We ran DFT-HSE06 on an iron–beryllium defect pair (Fe_Ga–Be_i) in wurtzite GaN in P6_3mc (charge +1, spin 2, about Cs symmetry, nucleus: Ga with 4 N at 1.88 to 2.02 Å and 1 Be at 2.27 Å, 3.6 Å from the atom with the most spin, mean of 2 alike) (remark: the isotropic part lacks core polarization) and found that its smallest-magnitude principal value of the ⁶⁹Ga hyperfine tensor is 5.79 MHz, its ⁶⁹Ga principal hyperfine coupling constant (second largest in magnitude) is 6.40 MHz and its largest-magnitude principal value of the ⁶⁹Ga hyperfine tensor is 8.06 MHz.